DFT results

Measurements on AgGaSe2 (I-42d) find a band gap of 1.8 eV (chalcopyrite, 298 K). Within PBEsol, chalcopyrite silver gallium selenide (remark: doubtful: the gap is so narrow that the bands may be crossed or inverted) is found to have a theoretical energy gap of 0.13 eV.